Calculated properties

With r2SCAN meta-GGA, we obtain for ordered Rb0.25K0.75F (Cmmm, No. 65) a c-axis hole mass mh,c of 4.4 mₑ, an a-axis hole mass mh,a of 5.0 mₑ and a hole effective mass along [010] of 12 mₑ.